When vacancy-ordered double perovskite cesium hexaiodoplatinate (+2.4% (111) biaxial strain) is calculated with r2SCAN meta-GGA, the me* is 0.45 m₀.
We ran DFT (PBE) on hexagonal TiSiC₂ in P6₃mc, no. 186 and found that its me* is 0.38 m₀.
When trigonal ScLuO₃ (scandium lutetium oxide) in P3m1, no. 156 is calculated with DFT (PBEsol), the me* is 0.99 m₀.
When Pb2ZnSTe2 in P3m1 is calculated with DFT-LDA, the me* is 0.20 m₀.